Calculated properties

crystal	symmetry	theory	lattice constant a [Å]	lattice constant b [Å]	lattice constant c [Å]	density [g/cm³]	mean distance to the nearest neighbour [Å]
V₃Pd	Cmmm	r2SCAN	3.077	4.280	8.275	7.900	2.547